First-principles data

Within r2SCAN+rVV10, lithium incorporated on the aluminum sublattice (Li_Al) (8-fold site) in Al3Pd5 (Pbam, no. 55) (1 in every 12 substituted) is found to have a substitutional energy of 0.9 eV.
The neutral tin vacancy (V_Sn) (6-fold site) in Ag2La2Sn3 (P21/m, no. 11) (28-atom supercell, elemental reference states) was studied in DFT-PBEsol, where its formation energy E_f equals 2.3 eV.
The neutral gallium vacancy (V_Ga) (3-fold site) in Ga6Sr (P4/mmm, no. 123) (28-site supercell) was studied in DFT-HSE06, where its density of states within about 0.4 eV of the Fermi energy equals 0.245 states/eV per atom.
A neutral Si vacancy (9-fold site) in HfRh6Si4 (P-6m2) (33-atom cell, from the pure elements) was studied in r2SCAN+SOC, where its formation energy E_f equals 3.9 eV.
Within DFT-r2SCAN, AgCo2Sb4 (C2/m, no. 12) is found to have a density of states within about 0.4 eV of the Fermi energy of 0.450 states/eV per atom.
Within DFT-r2SCAN, fluorine incorporated on the oxygen sublattice (F_O) (next to 4 V) in O7Si2V2 (Fd-3m, no. 227) (1 in every 28 substituted) is found to have a calculated maximum gap around the Fermi energy of 1.301 eV and a calculated E_gap (HOMO-LUMO) of 0.000 eV.
Within DFT-PBEsol, the neutral boron vacancy (V_B) in cubic boron nitride (54-atom supercell, B-rich conditions) (remark: doubtful) is found to have a formation energy E_f of 8.0 eV.
A (110)-oriented slab of MgMnPtRh (t ≈ 9 Å, outermost Mg atoms replaced with Li) was studied in DFT-PBEsol (remark: doubtful), where its density of states within about 0.2 eV of the Fermi energy equals 0.922 states/eV per atom.
Within DFT-r2SCAN, Al4NbRu5 (P4/mmm, no. 123) is found to have a calculated E_gap of 0.0 eV.
Manganese incorporated on the chromium sublattice (Mn_Cr) in Al3CrO8Zn2 (R-3m, no. 166) (1 in every 4 substituted) was studied in DFT-r2SCAN, where its cell spin magnetic moment equals 13 μB and its maximum atom-resolved spin moment equals 3.479 μB.
Within DFT-HSE06, Au8InSn2 (001) (C2/m, no. 12) (film thickness 19.3 Å) is found to have a calculated E_gap of 0.0 eV.
Within DFT-r2SCAN, cobalt incorporated on the nickel sublattice (Co_Ni) in NiV (P4/nmm, no. 129) (1 in every 16 substituted) is found to have an a of 2.942 angstrom, a c-axis length of 5.447 angstrom, a mean dopant-site bond length (CN = 14) of 2.632 angstrom and a change in cell volume per atom of -0.119 %.